Calculated properties

Q: What does r2SCAN on HSE06 geometries give for a nitrogen-on-oxygen substitution complexed with a carbon-on-oxygen substitution (NO–CO) in monoclinic zirconium(IV) oxide (charge +2, spin 1/2, on the O site with 3 Zr at a mean 2.09 Å and the O site with 3 Zr at a mean 2.09 Å, about C1 symmetry, nucleus: Zr with 6 O at 2.04 to 2.29 Å and 1 C at 2.41 Å, 2.41 Å from the atom with the most spin) (remark: not checked against measurements)?
A: The ⁹¹Zr nuclear quadrupole coupling constant (NQCC) is -32.4 MHz.

Q: What does TASK on r2SCAN geometries give for wurtzite CdSe (P63mc) with Br on 6.25% of the Se sites (1.1×10²¹ cm⁻³) (periodic array of neutral dopants, at the undoped r2SCAN+rVV10 lattice, no spin-orbit coupling) (remark: not checked against measurements)?
A: The impurity potential seen by electrons 0.98 eV from EC at a crystal momentum transfer of 0.45 Å⁻¹ (rms matrix element × V_cell) is 50 eV Å³.

Q: What does DD-r2SCAN + one-dimensional multiphonon theory with HSE06 coupling give for an oxygen vacancy defect complexed with a magnesium-on-hafnium substitution (VO–MgHf) in hafnium zirconate (HfZrO4) (Pc, no. 7) (on the O site with 2 Hf + 1 Zr neighbours at a mean 2.11 Å, net spin 1 μB at charge +1 and 0 μB at charge 0) (remark: one charge is never the lowest (negative U); the host also self-traps holes; from an extrapolated curve; near or past the s-wave limit, so it only shows fast capture; such values missed their lab check badly, and real capture can be far faster)?
A: The direct multiphonon hole capture cross-section at 300 K, charge state 0 is 2.1e-14 cm².

Q: What does r2SCAN meta-GGA give for an O atom (bonded to 2 In, 1 Ga and 1 Zn; 3.70 Å from the defect) at an O vacancy (charge 0; the missing O was bonded to 3 In and 1 Zn; nearest metals In at 1.7 Å, Zn at 1.9 Å, In at 2.5 Å, In at 2.6 Å and In at 3.2 Å) in amorphous In-Ga-Zn oxide (In:Ga:Zn = 2:1:3) (remark: such values missed their lab check; a learned potential made the glass; includes a lasting rearrangement of the glass)?
A: The ¹⁷O quadrupolar coupling constant C_Q is -2.92 MHz and the electric-field-gradient (EFG) asymmetry η is 0.42.

Task: estimate the transition-state theory on r2SCAN+rVV10 result for the reaction AsH3(g) → AsH2* + H* (dissociative adsorption; AsH2 goes to the B atom and H to the Ge atom) at the two atoms of one dimer (bare Ge and bare B) on clean Ge(001)-(2×1) (2.56 nm² cell) (remark: this method missed its lab check on barriers).
Answer: log10 of the gas-surface reaction rate in s⁻¹ per free site at a reactant gas pressure of 1 Torr and 300 °C 3.9, log10 of the gas-surface reaction rate in s⁻¹ per free site at a reactant gas pressure of 1 Torr and 400 °C 3.7, log10 of the gas-surface reaction rate in s⁻¹ per free site at a reactant gas pressure of 1 Torr and 500 °C 3.6, log10 of the rate coefficient in s⁻¹ for crossing the barrier out of the adsorbed state at 300 °C 7.8, log10 of the rate coefficient in s⁻¹ for crossing the barrier out of the adsorbed state at 400 °C 8.6 and log10 of the rate coefficient in s⁻¹ for crossing the barrier out of the adsorbed state at 500 °C 9.2

Task: estimate the PBE0-D3(BJ)//ωB97X-D3(BJ) result for the gas-phase dissociative electron attachment e⁻ + MgCpCl → MgCl⁻ + Cp (remark: not checked against measurements).
Answer: thermodynamic energy threshold E_thr at 0 K 1.96 eV

Task: estimate the harmonic transition-state theory on rev-vdW-DF2 result for the surface reaction WF6* + Zn* ⟶ WF5* + ZnF* on the W(110) slab (remark: this method missed its lab check on barriers; only an estimate, as no saddle converged; further bonds break past the saddle).
Answer: log10(k_rev/s⁻¹) at 300 °C, per site at unit coverages -3.2

Q: What does rev-vdW-DF2//r2SCAN+rVV10 give for the reaction Ga(NMe2)* + 2 F* → GaF2(NMe2)(g) at the added Ga atom (originally bonded to 6 F) on GaF3(01-12) with an extra GaF3 formula unit (2.01 nm² cell) (remark: not checked against measurements; a state may be metastable)?
A: The desorption energy of the volatile etch product is 2.79 eV.